Computed values

## hydrogen interstitial defect in amorphous In-Si-Zn oxide of metal composition In:Si:Zn = 3:1:2
hybrid DFT (HSE06) results
remark: a learned potential made the glass; not checked against measurements; the RPA puts such levels lower in energy; some of its traps are shallow in r2SCAN, and may ionise in a larger cell
standard deviation over samples of the transition level (+1/-1, between each charge's most stable site): 0.17 eV